Q: What does r2SCAN+rVV10 give for K2NaPaTe4 [P2/m, no. 10]?
A: The average net Bader charge per K atom is 0.79 e, the average net Bader charge per Na atom is 0.85 e, the average net Bader charge per Pa atom is 1.94 e and the average net Bader charge per Te atom is -1.09 e.

Q: What does r2SCAN+U give for LuNi7O12 [Im-3, no. 204]?
A: The average net Bader charge per Lu atom is 2.27 e, the average net Bader charge per Ni atom is 1.47 e and the average net Bader charge per O atom is -1.05 e.

Task: estimate the r²SCAN result for HfNbMn [Imma, no. 74].
Answer: average net Bader charge per Hf atom 1.11 e, average net Bader charge per Nb atom -0.41 e and average net Bader charge per Mn atom -0.70 e

Q: What does r²SCAN give for Ti4AuZnN2 [P-6m2]?
A: The average net Bader charge per Ti atom is 1.50 e, the average net Bader charge per Au atom is -1.19 e, the average net Bader charge per Zn atom is -0.95 e and the average net Bader charge per N atom is -1.92 e.

Q: What does r²SCAN give for Ti4VPd [C2/m, no. 12]?
A: The average net Bader charge per Ti atom is 0.56 e, the average net Bader charge per V atom is -0.49 e and the average net Bader charge per Pd atom is -1.75 e.

Task: estimate the r2SCAN+rVV10 result for IrSe2 (iridium(IV) selenide) [P-1, no. 2].
Answer: average net Bader charge per Ir atom 0.26 e and average net Bader charge per Se atom -0.13 e

Q: What does r²SCAN give for CaLaIn2 [P4/mmm, no. 123]?
A: The average net Bader charge per Ca atom is 1.31 e, the average net Bader charge per La atom is 1.18 e and the average net Bader charge per In atom is -1.24 e.

Q: What does r²SCAN give for CaAu4Al8Si [P4mm, no. 99]?
A: The average net Bader charge per Ca atom is 1.43 e, the average net Bader charge per Au atom is -3.52 e, the average net Bader charge per Al atom is 1.82 e and the average net Bader charge per Si atom is -1.95 e.